formula  symmetry  method  result
BaGe₂O₂N₂  Pbcn, orthorhombic  DFT (r2SCAN)  mean Bader basin volume (Ba) 24.1 Å³; mean Bader basin volume (Ge) 8.4 Å³; mean Bader basin volume (O) 16.1 Å³; mean Bader basin volume (N) 14.8 Å³
ScPd14In  P4/mmm  DFT (r2SCAN)  mean Bader basin volume (Sc) 9.7 Å³; mean Bader basin volume (Pd) 15.9 Å³; mean Bader basin volume (In) 14.1 Å³
RbBaInAs2  C2/m  r2SCAN+rVV10  mean Bader basin volume (Rb) 32.7 Å³; mean Bader basin volume (Ba) 30.9 Å³; mean Bader basin volume (In) 25.1 Å³; mean Bader basin volume (As) 42.0 Å³
Ni₆ZrSc₅  Cmmm, orthorhombic  DFT (r2SCAN)  mean Bader basin volume (Sc) 10.9 Å³; mean Bader basin volume (Zr) 14.2 Å³; mean Bader basin volume (Ni) 20.1 Å³
ScCs₃F₆  P4/mnc, tetragonal  DFT (r2SCAN)  mean Bader basin volume (Cs) 36.0 Å³; mean Bader basin volume (Sc) 8.1 Å³; mean Bader basin volume (F) 17.2 Å³
W₂CaSi₂C  P4/mmm, tetragonal  DFT (r2SCAN)  mean Bader basin volume (Ca) 12.8 Å³; mean Bader basin volume (W) 16.2 Å³; mean Bader basin volume (Si) 19.2 Å³; mean Bader basin volume (C) 11.6 Å³
Cs₂Sb₃O₁₃P₃  P1̄, triclinic  DFT (r2SCAN)  mean Bader basin volume (Cs) 36.9 Å³; mean Bader basin volume (Sb) 21.5 Å³; mean Bader basin volume (P) 2.9 Å³; mean Bader basin volume (O) 16.5 Å³
Al₃AgAs₂Se₂  P4̄m2, tetragonal  DFT (r2SCAN)  mean Bader basin volume (Ag) 23.6 Å³; mean Bader basin volume (Al) 7.1 Å³; mean Bader basin volume (As) 38.1 Å³; mean Bader basin volume (Se) 34.7 Å³
AlFeMn₂  Pmmm, orthorhombic  DFT (r2SCAN)  mean Bader basin volume (Mn) 13.9 Å³; mean Bader basin volume (Fe) 14.9 Å³; mean Bader basin volume (Al) 10.3 Å³
In₂NiBiO₆  R3, rhombohedral  r2SCAN+U  mean Bader basin volume (Bi) 15.6 Å³; mean Bader basin volume (Ni) 9.4 Å³; mean Bader basin volume (In) 12.1 Å³; mean Bader basin volume (O) 13.0 Å³
GaPd₂CaSi  P4/nmm, tetragonal  DFT (r2SCAN)  mean Bader basin volume (Ca) 13.5 Å³; mean Bader basin volume (Pd) 22.1 Å³; mean Bader basin volume (Ga) 16.9 Å³; mean Bader basin volume (Si) 15.7 Å³
HfMo2Ga2  P4/mbm  DFT (r2SCAN)  mean Bader basin volume (Hf) 14.5 Å³; mean Bader basin volume (Mo) 18.2 Å³; mean Bader basin volume (Ga) 15.0 Å³
Ba2Zn2Ga  C2/m  DFT (r2SCAN)  mean Bader basin volume (Ba) 31.3 Å³; mean Bader basin volume (Zn) 28.4 Å³; mean Bader basin volume (Ga) 27.6 Å³
full-Heusler Rh₂MnTi  -  DFT (r2SCAN)  mean Bader basin volume (Ti) 9.2 Å³; mean Bader basin volume (Mn) 10.8 Å³; mean Bader basin volume (Rh) 18.6 Å³
CrMoZr  Imma, orthorhombic  DFT (r2SCAN)  mean Bader basin volume (Zr) 15.2 Å³; mean Bader basin volume (Mo) 21.0 Å³; mean Bader basin volume (Cr) 15.4 Å³
Mo3P2  Pnma  DFT (r2SCAN)  mean Bader basin volume (Mo) 13.8 Å³; mean Bader basin volume (P) 15.1 Å³
LuGeO3Cl  C2/m  DFT (r2SCAN)  mean Bader basin volume (Lu) 12.4 Å³; mean Bader basin volume (Ge) 6.3 Å³; mean Bader basin volume (O) 12.8 Å³; mean Bader basin volume (Cl) 26.3 Å³
NbZrC₂  R3̄m, rhombohedral  DFT (r2SCAN)  mean Bader basin volume (Zr) 11.2 Å³; mean Bader basin volume (Nb) 11.2 Å³; mean Bader basin volume (C) 13.0 Å³
Pa₉O₂N₁₄  P3̄, trigonal  DFT (r2SCAN)  mean Bader basin volume (Pa) 16.3 Å³; mean Bader basin volume (O) 10.8 Å³; mean Bader basin volume (N) 13.6 Å³
pyrochlore Ti₂Eu₂O₇  -  DFT (r2SCAN)  mean Bader basin volume (Eu) 14.6 Å³; mean Bader basin volume (Ti) 6.9 Å³; mean Bader basin volume (O) 12.8 Å³
HfTi4Bi  C2/m  DFT (r2SCAN)  mean Bader basin volume (Hf) 21.2 Å³; mean Bader basin volume (Ti) 16.2 Å³; mean Bader basin volume (Bi) 29.8 Å³
Y₈CAs₃Se₄  R3̄m, rhombohedral  DFT (r2SCAN)  mean Bader basin volume (Y) 15.6 Å³; mean Bader basin volume (C) 23.8 Å³; mean Bader basin volume (As) 32.2 Å³; mean Bader basin volume (Se) 32.3 Å³
PbBaTeO₆  P312, trigonal  DFT (r2SCAN)  mean Bader basin volume (Ba) 26.5 Å³; mean Bader basin volume (Pb) 14.3 Å³; mean Bader basin volume (Te) 8.7 Å³; mean Bader basin volume (O) 16.6 Å³
Ru₂AcB₂  Fddd, orthorhombic  DFT (r2SCAN)  mean Bader basin volume (Ac) 22.8 Å³; mean Bader basin volume (Ru) 17.7 Å³; mean Bader basin volume (B) 10.2 Å³